Simulation summary

Compound & Symmetry & Functional & Average imaginary part of the interband relative permittivity (800–2500 nm) \\
\hline
NbAs (niobium monoarsenide) & P6$_3$/mmc & DFT (r2SCAN) & 44 \\
LaCu$_2$P$_2$ & P-3m1 & DFT (r2SCAN) & 11 \\
Ba$_4$Zn & Pm-3m & DFT (r2SCAN) & 25 \\
Rh4InAs3 & Imm2 & DFT (r2SCAN) & 31 \\
Zr$_4$AlSnN$_2$ & P-6m2 & DFT (r2SCAN) & 31 \\
Y$_3$Pd$_2$Zn$_7$ & R-3m & DFT (r2SCAN) & 49 \\
Ti5VCo4 & P4/mmm & DFT (r2SCAN) & 30 \\
Hf2Ga2Al3 & C2/m & DFT (r2SCAN) & 30 \\
Y$_2$FeRh$_2$Ir$_2$B$_4$ & Fmmm & DFT (r2SCAN) & 26 \\
La$_3$ZrAl$_8$ & R3m & DFT (r2SCAN) & 49 \\
Ca$_2$Sc$_2$Bi$_2$P & I4/mmm & r2SCAN+rVV10 & 7.6 \\
NaAlSi & P4/nmm & DFT (r2SCAN) & 2.1 \\
Ba$_4$InI$_2$Br & P2/m & r2SCAN+rVV10 & 13 \\
Hf$_3$Mo$_3$AsP$_2$ & P-62m & DFT (r2SCAN) & 20 \\
W$_3$B$_2$ & P4/mbm & DFT (r2SCAN) & 59 \\
Zr$_2$MoGa$_2$ & P4/mbm & DFT (r2SCAN) & 27 \\
Sc2GaAl3 & Pmm2 & DFT (r2SCAN) & 27 \\
RhZn$_4$Ga & C2/c & DFT (r2SCAN) & 40 \\
Zr4In2N & I41/amd & DFT (r2SCAN) & 33 \\
PdPt$_3$ & I4/mmm & DFT (r2SCAN) & 60 \\
ScHfRuCu & P4mm & DFT (r2SCAN) & 17 \\
HfZnAl & P6$_3$/mmc & DFT (r2SCAN) & 19 \\
Mg$_2$Au$_3$ & Fdd2 & DFT (r2SCAN) & 47 \\
CuAgSb & F-43m & DFT (r2SCAN) & 14 \\
ScNb$_2$C$_3$ & Pnma & DFT (r2SCAN) & 23 \\
Ba$_2$In$_{15}$Sn$_2$ & R-3m & DFT (r2SCAN) & 94 \\
Sr$_3$In$_3$Sn$_2$ & Cmcm & DFT (r2SCAN) & 25 \\
La$_2$MgPd$_4$Sb$_3$ & P-4m2 & DFT (r2SCAN) & 27 \\
Ca2Pt2AlSn3 & Cm & DFT (r2SCAN) & 25 \\
Pd6AlSn2 & P-62m & DFT (r2SCAN) & 17 \\
SrLaTe$_2$ & R-3m & r2SCAN+rVV10 & 3.2 \\
Ti$_2$Pt$_3$Zn$_2$ & R-3m & DFT (r2SCAN) & 36 \\